Simulation summary

V2SiO5 [No. 2] by r2SCAN with the gap of HSE06, with independent particles => film extinction coefficient at 193 nm 0.56, film n at 193 nm 2.03
SrV2O5 [No. 59] by r2SCAN+U with the gap of HSE06, with independent particles => film extinction coefficient at 193 nm 0.50, film n at 193 nm 2.70
GdAgBi2 [No. 129] by r2SCAN, with independent particles => film extinction coefficient at 193 nm 2.00, film n at 193 nm 1.31
Sc4CoRu [I422] by r2SCAN, with independent particles => film extinction coefficient at 193 nm 2.08, film n at 193 nm 0.89